r2SCAN+rVV10 predicts that PbSn2Se2S in Fmm2 has a calculated smallest direct band-gap energy Eg,dir of 0.25 eV and a calculated Eg (with SOC) of 0.00 eV.
r2SCAN+U predicts that Rb2TlV2F7 in I4/mmm, No. 139 has a calculated smallest direct band-gap energy Eg,dir of 2.00 eV and a calculated Eg (with SOC) of 1.68 eV.
HSE06 gives La3GaO6 in Cmc21, No. 36 a calculated smallest direct band-gap energy Eg,dir of 5.62 eV and a calculated Eg (with SOC) of 5.47 eV.
r2SCAN+U predicts that Sr2YNi2AlO7 in Ima2, No. 46 has a calculated smallest direct band-gap energy Eg,dir of 2.22 eV.
r2SCAN+rVV10 gives C11H14O3S2 in P21, No. 4 a calculated smallest direct band-gap energy Eg,dir of 3.52 eV.
r2SCAN+rVV10 predicts that Ca4CdSe5 in R-3m, No. 166 has a calculated smallest direct band-gap energy Eg,dir of 2.92 eV.
r2SCAN+U predicts that Sr11LaFe6Mo6O36 in P1 has a calculated smallest direct band-gap energy Eg,dir of 0.76 eV.
r2SCAN+rVV10 predicts that C8H7Cl2NO in P21/c, No. 14 has a calculated smallest direct band-gap energy Eg,dir of 3.88 eV.
HSE06 gives ordered Ba0.5Sr0.5HfO3 in I-42m, No. 121 a calculated smallest direct band-gap energy Eg,dir of 5.50 eV, a calculated Eg (with SOC) of 5.43 eV and a calculated spin-orbit-corrected direct band-gap energy of 5.43 eV.
HSE06 predicts that Na2SrF4 in I41/amd, No. 141 has a calculated smallest direct band-gap energy Eg,dir of 8.40 eV and a calculated Eg (with SOC) of 8.37 eV.
HSE06 gives KFe2Se3 in Cmcm a calculated smallest direct band-gap energy Eg,dir of 2.17 eV.
HSE06 gives Ca4SiI4 in C2/m, No. 12 a calculated smallest direct band-gap energy Eg,dir of 1.20 eV, a calculated Eg (with SOC) of 1.11 eV and a calculated spin-orbit-corrected direct band-gap energy of 1.20 eV.
HSE06 predicts that DyH2I in R-3m, No. 166 (remark: 4f levels left out) has a calculated smallest direct band-gap energy Eg,dir of 2.68 eV, a calculated Eg (with SOC) of 2.25 eV and a calculated spin-orbit-corrected direct band-gap energy of 2.61 eV.
HSE06 gives SrFeRuO6 in P312, No. 149 a calculated smallest direct band-gap energy Eg,dir of 1.67 eV.
HSE06 gives Ba3Ag2Te4 in C2/m, No. 12 a calculated smallest direct band-gap energy Eg,dir of 2.28 eV, a calculated Eg (with SOC) of 1.79 eV and a calculated spin-orbit-corrected direct band-gap energy of 2.06 eV.
HSE06 gives Y2Cu2O5 in C2/m, No. 12 a calculated smallest direct band-gap energy Eg,dir of 3.46 eV.
HSE06 gives ordered AgI0.25Br0.5Cl0.25 in I-42m, No. 121 a calculated smallest direct band-gap energy Eg,dir of 2.45 eV, a calculated Eg (with SOC) of 2.33 eV and a calculated spin-orbit-corrected direct band-gap energy of 2.33 eV.
HSE06 gives Tl3Mg2PaS6 in C2/m a calculated smallest direct band-gap energy Eg,dir of 2.50 eV, a calculated Eg (with SOC) of 1.95 eV and a calculated spin-orbit-corrected direct band-gap energy of 2.35 eV.
Measurements on GaAs0.25P0.75 (alloy, F-43m) find a band gap of 2.12 eV (300 K, indirect, single-crystal epitaxial film, optical measurement). HSE06 gives ordered GaAs0.25P0.75 in P-43m, No. 215 a calculated smallest direct band-gap energy Eg,dir of 1.94 eV and a calculated Eg (with SOC) of 1.89 eV.
HSE06 gives CsGdTeSe in P63mc, No. 186 a calculated smallest direct band-gap energy Eg,dir of 2.07 eV and a calculated Eg (with SOC) of 1.85 eV.
HSE06 gives Tutton salt Cs2Cr(SO4)2·6H2O a calculated smallest direct band-gap energy Eg,dir of 3.97 eV.
HSE06 predicts that CuBe2GaTe4 in I-42m, No. 121 has a calculated smallest direct band-gap energy Eg,dir of 2.34 eV, a calculated Eg (with SOC) of 1.35 eV and a calculated spin-orbit-corrected direct band-gap energy of 2.06 eV.
HSE06 gives BaSnBr6 in C2/m, No. 12 a calculated smallest direct band-gap energy Eg,dir of 1.80 eV, a calculated Eg (with SOC) of 1.81 eV and a calculated spin-orbit-corrected direct band-gap energy of 1.81 eV.
HSE06 predicts that NiAsO4·H2O in C2/c, No. 15 has a calculated smallest direct band-gap energy Eg,dir of 2.69 eV.